DFT results

## alpha-SnSe (space group Pnma)
rev-vdW-DF2 results
reciprocal of the direction-averaged inverse hole effective mass: 0.451 m₀
observed: hole mass = 0.15 m_e (orthorhombic, distorted NaCl)

## orthorhombic SiP2 (space group Pbam, #55), 2D form, number of layers: 1
PBE+D3(BJ) results
reciprocal of the direction-averaged inverse hole effective mass: 2.639 m₀

## orthorhombic MgSO4 (space group Cmcm, #63)
r2SCAN+D4 results
reciprocal of the direction-averaged inverse hole effective mass: 2.585 m₀

## rhombohedral SnZnSe2 (space group R3m, #160)
DFT-LDA results
remark: doubtful: the gap is so narrow that the bands may be inverted
reciprocal of the direction-averaged inverse hole effective mass: 0.228 m₀

## hexagonal InTe (space group P6_3/mmc, #194)
r2SCAN+rVV10 results
reciprocal of the direction-averaged inverse hole effective mass: 0.185 m₀
observed: InTe (tetragonal, I4/mcm): hole mass = 0.26 m_e

## monoclinic HfSSe (space group C2/m, #12), 2D form, 2-layer slab
PBE+D3(BJ) results
reciprocal of the direction-averaged inverse hole effective mass: 0.180 m₀

## hexagonal LiS (space group P6_3/mmc, #194)
PBE+D3(BJ) results
reciprocal of the direction-averaged inverse hole effective mass: 0.784 m₀

## SiCO4 (space group C2221)
r²SCAN results
reciprocal of the direction-averaged inverse hole effective mass: 1.940 m₀
highest zone-center phonon frequency of the computed cell: 1223 cm-1
enthalpy of mixing ΔH_mix from the P41212 end members SiO2 and CO2: 13.45 meV/atom

## AgBiOCl2 (space group Cmcm)
DFT-LDA results
remark: doubtful: differences from other cells or methods may come from unequal k-meshes, smearings or other settings
reciprocal of the direction-averaged inverse hole effective mass: 1.404 m₀

## trigonal ordered Hf0.75Zr0.25S2 (space group P-3m1, #164), 2D form, 2-layer slab
revPBE results
reciprocal of the direction-averaged inverse hole effective mass: 0.265 m₀

## monoclinic Ge4Bi3SbTe10 (space group Pm, #6)
r²SCAN results
remark: doubtful: the gap is so narrow that the bands may be inverted
reciprocal of the direction-averaged inverse hole effective mass: 0.203 m₀

## 3R-AgInO2
revPBE+D3(BJ) results
remark: doubtful
reciprocal of the direction-averaged inverse hole effective mass: 0.861 m₀

## monoclinic ordered WS0.5Se1.5 (space group C2/m, #12), 2D form, number of layers: 1
GLLB-SC results
reciprocal of the direction-averaged inverse hole effective mass: 0.420 m₀

## tetragonal Cs2PbSnI6 (space group P4/mmm, #123)
revPBE+D3(BJ) results
reciprocal of the direction-averaged inverse hole effective mass: 0.059 m₀

## molybdomenite (PbSeO3)
rVV10 results
reciprocal of the direction-averaged inverse hole effective mass: 2.101 m₀

## triclinic Se2S7 (space group P1, #1)
DFT-LDA results
remark: doubtful
reciprocal of the direction-averaged inverse hole effective mass: 0.558 m₀